Calculated properties

We ran PBEsol on Ag$_3$Cu$_2$NiSn$_2$ (#160) (at 4 GPa) and found that its mean atomic volume is 15.4 Å³ per atom.

We ran rev-vdW-DF2 on CdClI (C2/m) and found that its mean atomic volume is 30.6 Å³ per atom.

We ran r2SCAN on Ni$_5$Ge (#12) ((100)-plane biaxial strain: +2%) and found that its net magnetic moment μ is 0.29 μB per atom.

When GaB4AsSb4 (R3m) is calculated with TASK, the computed band gap E$_g$ is 0.94 eV.

We ran PBEsol on Mg$_3$Sn$_2$S$_2$Te$_3$ (#160) and found that its mean atomic volume is 24.7 Å³ per atom.

When Sc$_3$In$_5$ (#65) is calculated with LDA, the DOS near E$_F$ (about ±0.2 eV) is 0.604 states/eV per atom.

When ordered HgS$_{0.8}$Te$_{0.2}$ (#82) is calculated with r2SCAN, the D$_{calc}$ is 7.518 g/cm3, the average distance from each atom to its closest neighbor is 2.586 angstrom, the a is 9.565 angstrom, the c is 6.077 angstrom and the mean distance d$_{avg}$ of the 4 nearest atoms from the Hg site is 2.629 angstrom.

When MgSiB4 (Cmmm) is calculated with r2SCAN, the D$_{calc}$ is 2.969 g/cm3, the average distance from each atom to its closest neighbor is 1.960 angstrom, the a is 6.035 angstrom, the b lattice parameter is 10.45 angstrom and the c is 6.783 angstrom.